At the PBEsol + dilute-defect thermodynamics with r2SCAN vibrations level, V_Al in Al6 Re1 (Cmcm, orthorhombic) (site of multiplicity 8 and symmetry m..) (remark: the same calculation in r2SCAN missed its lab check on diffusion in compounds) shows a base-10 logarithm of the equilibrium number of defects per lattice site at 400 °C in the stoichiometric compound of -9.6, a base-10 logarithm of the equilibrium number of defects per lattice site at 400 °C in off-stoichiometric material with 0.2 at.% excess aluminum of -10.7 and a base-10 logarithm of the equilibrium number of defects per lattice site at 400 °C in off-stoichiometric material with 0.2 at.% excess rhenium of -8.3.
At the PBEsol + dilute-defect thermodynamics with r2SCAN vibrations level, V_Si in Ni1 Si2 (Fm3̄m, cubic) (remark: the same calculation in r2SCAN missed its lab check on diffusion in compounds; which defect holds an off-stoichiometry is unsure) shows a base-10 logarithm of the equilibrium number of defects per lattice site at 400 °C in the stoichiometric compound of -6.2, a base-10 logarithm of the equilibrium number of defects per lattice site at 400 °C in off-stoichiometric material with 0.2 at.% excess nickel of -5.1 and a base-10 logarithm of the equilibrium number of defects per lattice site at 400 °C in off-stoichiometric material with 0.2 at.% excess silicon of -7.7.
At the RPBE + dilute-defect thermodynamics with r2SCAN vibrations level, Alᵢ in Al1 Au1 (P2₁/m, monoclinic) (in an open site, not as a dumbbell, lowest such form found, cell with β = 92°) (remark: not checked against measurements) shows a base-10 logarithm of the equilibrium number of defects per lattice site at 400 °C in the stoichiometric compound of -11.4, a base-10 logarithm of the equilibrium number of defects per lattice site at 400 °C in off-stoichiometric material with 0.2 at.% excess aluminum of -10.1 and a base-10 logarithm of the equilibrium number of defects per lattice site at 400 °C in off-stoichiometric material with 0.2 at.% excess gold of -13.4.
At the RPBE + dilute-defect thermodynamics with r2SCAN vibrations level, Nbᵢ in Nb1 Si2 (P6₂22, hexagonal) (Nb-Si dumbbell on Si's site, oriented about ⟨2-12⟩) (remark: not checked against measurements) shows a base-10 logarithm of the equilibrium number of defects per lattice site at 400 °C in the stoichiometric compound of -39.5, a base-10 logarithm of the equilibrium number of defects per lattice site at 400 °C in off-stoichiometric material with 0.2 at.% excess niobium of -26.3 and a base-10 logarithm of the equilibrium number of defects per lattice site at 400 °C in off-stoichiometric material with 0.2 at.% excess silicon of -52.0.